According to HLE17, CaAu₄Ag₂ intermetallic [No. 139] has a density of states within about 0.2 eV of the Fermi level of 0.291 states/eV per atom.
At the DFT-PBEsol level, CoPdTi₂ intermetallic [No. 6] shows a density of states within about 0.2 eV of the Fermi level of 0.928 states/eV per atom and a mean Fermi velocity of 2.312 10⁵ m/s.